Computed values

| crystal | theory | remark | result |
|---|---|---|---|
| Ba2OTe(001) [P4/nmm]/MoTe2(0001) [P63/mmc] junction | r2SCAN+rVV10 with HSE06 band edges | - | VBM of Ba2OTe relative to MoTe2 0.239 eV; CBM of Ba2OTe relative to MoTe2 1.45 eV |
| Te(10-10) [P3121]/SrHCl(001) [P4/nmm] junction | r2SCAN+rVV10 with HSE06 band edges | - | VBM of Te relative to SrHCl 2.19 eV; CBM of Te relative to SrHCl -2.44 eV |
| CaHBr(001) [P4/nmm]/InP(100) [F-43m] junction | r2SCAN+rVV10 with HSE06 band edges | - | VBM of CaHBr relative to InP -2.49 eV; CBM of CaHBr relative to InP 1.28 eV |
| HgCdTe2(001) [P-4m2] [zincblende (100)]/InGaSb2(100) [P-4m2] [zincblende (110)] junction | r2SCAN+rVV10 with HSE06 band edges | - | VBM of HgCdTe2 relative to InGaSb2 -0.604 eV; CBM of HgCdTe2 relative to InGaSb2 -0.284 eV |
| SmSI(0001) [R-3m]/GaAs(110) [F-43m] junction | r2SCAN+rVV10 with HSE06 band edges | 4f levels left out | VBM of SmSI relative to GaAs -1.62 eV; CBM of SmSI relative to GaAs 0.249 eV |
| BeTe(110) [F-43m]/PbZrO3(100) [Pbam] junction, coincidence cell 3 | r2SCAN+rVV10 with HSE06 band edges | - | VBM of BeTe relative to PbZrO3 1.18 eV; CBM of BeTe relative to PbZrO3 0.0316 eV |
| FeP2(010) [Pnnm]/ScAl3N4(010) [Cm] [wurtzite (11-20)] junction, coincidence cell 2 | r2SCAN+rVV10 with HSE06 band edges | - | VBM of FeP2 relative to ScAl3N4 1.76 eV; CBM of FeP2 relative to ScAl3N4 -1.66 eV |
| Ar(100) [Fm-3m]/AlN(11-20) [P63mc] junction | r2SCAN+rVV10 with HSE06 band edges | - | VBM of Ar relative to AlN -4.78 eV; CBM of Ar relative to AlN -0.0155 eV |
| Pr2O2S(01-11) [P-3m1]/CuGaS2(101) [I-42d] junction | r2SCAN+rVV10 with HSE06 band edges | 4f levels left out | VBM of Pr2O2S relative to CuGaS2 -0.769 eV; CBM of Pr2O2S relative to CuGaS2 0.923 eV |
| IrP3(110) [Im-3]/CuGaSe2(110) [I-42d] junction | r2SCAN+rVV10 with HSE06 band edges | - | VBM of IrP3 relative to CuGaSe2 1.21 eV; CBM of IrP3 relative to CuGaSe2 0.538 eV |
| R-3m Ca2PI(10-14) on R-3m BaSiF6(11-20) | r2SCAN+rVV10 with HSE06 band edges | - | VBM of Ca2PI relative to BaSiF6 6.25 eV; CBM of Ca2PI relative to BaSiF6 -1.74 eV |
| Cs2ZrCl6(100) [Fm-3m]/Cu2WS4(001) [I-42m] junction | r2SCAN+rVV10 with HSE06 band edges | - | VBM of Cs2ZrCl6 relative to Cu2WS4 -0.689 eV; CBM of Cs2ZrCl6 relative to Cu2WS4 1.93 eV |
| KNiF3(100) [Pm-3m]/ZnS(100) [F-43m] junction | r2SCAN+rVV10 with HSE06 band edges | - | VBM of KNiF3 relative to ZnS -1.25 eV; CBM of KNiF3 relative to ZnS 1.59 eV |
| InGaSb2(100) [P-4m2] [zincblende (110)]/Se(10-10) [P3121] junction | r2SCAN+rVV10 with HSE06 band edges | - | VBM of InGaSb2 relative to Se 0.152 eV; CBM of InGaSb2 relative to Se -1.31 eV |
| Pcca BiGaO3(100) on R-3c AlF3(01-12) | r2SCAN+rVV10 with HSE06 band edges | - | VBM of BiGaO3 relative to AlF3 4.12 eV; CBM of BiGaO3 relative to AlF3 -3.68 eV |
| Bi2OS2(001) [P4/nmm]/CuInSe2(110) [I-42d] junction | r2SCAN+rVV10 with HSE06 band edges | - | VBM of Bi2OS2 relative to CuInSe2 -0.515 eV; CBM of Bi2OS2 relative to CuInSe2 -0.317 eV |